| Compound | Symmetry | System | Functional | Remark | Result |
|---|---|---|---|---|---|
| ZrZnInAl | Pmmm | neutral In on the Al site (In$_{Al}$), simulation box of 32 atoms | DFT-HSE06 | - | average DOS within approximately ±0.4 eV of the Fermi level 0.224 states/eV per atom |
| Co5NiB2 | Pmn21 | P substituting for B (site 2 of 2), 1 in 8 | HSEsol | doubtful: the run may have ended in a false, metastable or unconverged electronic or spin state | average DOS within approximately ±0.4 eV of the Fermi level 0.211 states/eV per atom; DOS spin polarization near E$_{F}$ 0.82 %; net spin magnetic moment per cell 34 Bohr magnetons; largest atomic spin magnetic moment 1.936 Bohr magnetons |
| NiCu$_{5}$Al$_{6}$ | Cmmm | neutral missing Al atom (V$_{Al}$) (next to 6 Al, 6 Cu and 2 Ni), simulation box of 36 atoms | DFT-PBEsol | - | average DOS within approximately ±0.4 eV of the Fermi level 0.243 states/eV per atom |
| ZrCr2Al4 | I4/mmm | neutral Al-on-Cr antisite, 28-atom cell | DFT-r2SCAN | - | average DOS within approximately ±0.4 eV of the Fermi level 0.623 states/eV per atom |
| Fe$_{12}$B$_{5}$Si | Immm | - | DFT-HSE06 | - | average DOS within approximately ±0.4 eV of the Fermi level 0.278 states/eV per atom; DOS spin polarization near E$_{F}$ -21.53 %; largest atomic spin magnetic moment 2.933 Bohr magnetons |
| Sb$_{4}$As$_{2}$Se$_{2}$S | C2/m | - | DFT-PBEsol | - | average DOS within approximately ±0.4 eV of the Fermi level 0.197 states/eV per atom |
| Ni$_{5}$S$_{7}$O | Cm | - | DFT-PBEsol | - | average DOS within approximately ±0.4 eV of the Fermi level 0.595 states/eV per atom |
| Ti$_{3}$Bi | Pm-3n | - | DFT (LDA) | - | average DOS within approximately ±0.4 eV of the Fermi level 1.544 states/eV per atom |
| Zr5C4O | C2/m | Si substituting for C (site 1 of 2), 1 in 12 | DFT-r2SCAN | - | average DOS within approximately ±0.4 eV of the Fermi level 0.282 states/eV per atom |
| ZrRh$_{3}$Zn$_{2}$ | P-3m1 | vanadium dopant on a Zr site, 1 in every 6 substituted | DFT-r2SCAN | - | average DOS within approximately ±0.4 eV of the Fermi level 0.370 states/eV per atom |
| Ba$_{3}$Pd$_{4}$Au$_{4}$ | I-42m | neutral missing Au atom (V$_{Au}$), simulation box of 33 atoms | DFT-HSE06 | - | average DOS within approximately ±0.4 eV of the Fermi level 0.168 states/eV per atom |
| Ba$_{5}$V$_{5}$O$_{14}$ | P-3m1 | N dopant on an O site (N$_{O}$) (2-fold site), 1 in every 14 substituted | DFT (LDA) | - | average DOS within approximately ±0.4 eV of the Fermi level 0.369 states/eV per atom; DOS spin polarization near E$_{F}$ 40.63 %; net spin magnetic moment per cell 4.04 Bohr magnetons; largest atomic spin magnetic moment 1.532 Bohr magnetons |
| 4Hb-TaS$_{2}$ | P6$_{3}$/mmc | Se dopant on a S site (Se$_{S}$) (site 1 of 2), 1 in every 24 substituted | HSE06+D3(BJ) | - | average DOS within approximately ±0.4 eV of the Fermi level 0.406 states/eV per atom |
| CaPdSnGe | Cmc21 | - | DFT-PBEsol | - | average DOS within approximately ±0.4 eV of the Fermi level 0.357 states/eV per atom; ΔE$_{mix}$ vs. Cmcm CaPdSn$_{2}$ and Cmcm CaPdGe$_{2}$ 13.18 meV/atom |
| La$_{2}$Pt$_{3}$AuSi$_{4}$ | P-4m2 | neutral interstitial La (La$_{i}$), simulation box of 30 atoms | DFT-r2SCAN | - | average DOS within approximately ±0.4 eV of the Fermi level 0.338 states/eV per atom |
| PdCu$_{4}$In | F-43m | Sn dopant on an In site (Sn$_{In}$), 1 in every 4 substituted | DFT-HSE06 | - | average DOS within approximately ±0.4 eV of the Fermi level 0.269 states/eV per atom |